2H-copper aluminum dioxide (P6₃/mmc), under an applied pressure of 12 GPa
functional: PET-MAD-S 1.6 (machine-learned potential)
mean lattice thermal conductivity at 300 K: 84.72 W/(m K)
lattice thermal conductivity across the c axis at 300 K: 84.99 W/(m K)
lattice thermal conductivity along the c axis at 300 K: 84.19 W/(m K)
mean lattice thermal conductivity at 300 K with a single isotope of each element: 86.66 W/(m K)
expt.: CuAlO2 (delafossite, R-3m) at ambient pressure: thermal conductivity = 3.5 W/(m K) (298 K, bulk material), thermal conductivity = 3.5 W/(m K) (298 K)

Zn3CdTe4 (P-43m)
functional: GGA-PBEsol
mean lattice thermal conductivity at 300 K: 8.081 W/(m K)
mean lattice thermal conductivity at 300 K with a single isotope of each element: 8.305 W/(m K)